An O atom (bonded to 2 In and 1 Ga; 2.75 Å from the defect) at interstitial H (charge +1; as a hydroxyl; nearest metals In at 2.3 Å, Ga at 2.4 Å, In at 2.5 Å, Ga at 2.6 Å and Ga at 2.9 Å) in amorphous InGaZnO4 was studied in HSE06 on r2SCAN geometries (remark: such values missed their lab check; a learned potential made the glass), where its ¹⁷O quadrupole coupling C_Q (eQV_zz/h) equals 5.61 MHz.